{"compound": "gas-phase reaction Al(N(CH3)2)(CH3)2 → Al(CH3) + N(CH3)3", "method": "ωB97M-V//PBE0-D3(BJ)", "remark": "not checked against measurements", "ΔH_rxn at 298 K [kJ mol⁻¹]": 254.4}
{"compound": "the gas-phase reaction Sn(OiPr)2 → Sn(OH)(OiPr) + propene", "method": "r2SCAN-D4//PBE0-D3(BJ)", "remark": "not checked against measurements", "heat of reaction at 298 K (ΔH, negative if exothermic) [kJ mol⁻¹]": 63.4}
{"compound": "ligand-exchange pathway from MoBr4 + BH3 to MoHBr3 + BH2Br in the gas phase", "method": "r2SCAN-D4//ωB97X-D3(BJ)", "remark": "not checked against measurements", "heat of reaction ΔH at 298 K [kJ mol⁻¹]": 32.5}
{"compound": "gas-phase reaction CH3C(O)OH + cyclo[OSiH2OSiH2] → CH3C(O)OSiH2OSiH2OH", "system": "second reactant: a molecular model of a siloxane ring of two Si; surface modeled: silica", "method": "PBE0-D3(BJ)//ωB97X-D3(BJ)", "remark": "not checked against measurements", "heat of reaction ΔH at 298 K [kJ mol⁻¹]": -131.3}